At the r2SCAN + spin-orbit coupling level, holes in the valence band of Ba(AsF$_{6}$)F (P-1) shows a Seebeck coefficient at 600 K (doping 1e+18 per cm³) of 737 μV/K, a Seebeck coefficient at 600 K (doping 1e+19 per cm³) of 538 μV/K, a Seebeck coefficient at 600 K (doping 1e+20 per cm³) of 339 μV/K and a Seebeck coefficient at 600 K (doping 1e+21 per cm³) of 128 μV/K. At the r2SCAN+rVV10 level, Cs$_{4}$BiSbCl$_{12}$ (I4$_{1}$/amd) shows an isochoric specific heat at 298 K of 0.333 J/(g K).